{"formula": "Zr3InN2", "sg": "P63/mmc", "xc": "TM", "DOS near EF (about ±0.4 eV) [states/eV per atom]": 0.484}
{"formula": "Bi2InSe4", "sg": "Pbam", "case": "cell parameters taken from InBi2S4", "xc": "AM05", "DOS near EF (about ±0.4 eV) [states/eV per atom]": 0.364}
{"formula": "AsAu8Ba2Bi3", "sg": "Pm", "xc": "vdW-DF3-opt2", "DOS near EF (about ±0.4 eV) [states/eV per atom]": 0.314}
{"formula": "Ni7PtSi8", "sg": "Cm", "xc": "revTPSS", "DOS near EF (about ±0.4 eV) [states/eV per atom]": 0.290}
{"formula": "NbZrN2", "sg": "C2/m", "xc": "r²SCAN", "DOS near EF (about ±0.4 eV) [states/eV per atom]": 0.388}
{"formula": "SnPt2MoS8", "sg": "P2/m", "xc": "vdW-DF3-opt2", "DOS near EF (about ±0.4 eV) [states/eV per atom]": 0.305}
{"formula": "In4Mn4Nb3Ta5", "sg": "I4mm", "xc": "rSCAN", "DOS near EF (about ±0.4 eV) [states/eV per atom]": 0.643}
{"formula": "Co7Nb6 mu phase", "case": "uniaxial strain ∥ [0001]: +2%", "xc": "vdW-DF2", "DOS near EF (about ±0.4 eV) [states/eV per atom]": 1.307, "largest on-site spin moment [μB]": 0.000}